DFT results

Formula; Space group; Theory; m_e*[010] [m_e]; Electron effective mass m_e* at 18° to [101] [m_e]
ZnCu2B2O6; P21/c; DFT-r2SCAN; 9.4; 12